Compound & Symmetry & Case & Method & Net magnetic moment [μB/atom] \\
\hline
Ni2Cu3 & Immm, No. 71 & - & PBEsol & 0.1 \\
Ba2SnRuO6 & P4/mmm & - & PBEsol & 0.1 \\
MnCuCdAl & P4mm & (110) surface, 8.0 Å film & LDA & 0.8 \\
ReAg2Cl6 & R-3, No. 148 & 2D sheet, 2 ML & vdW-DF-C09 & 0.3 \\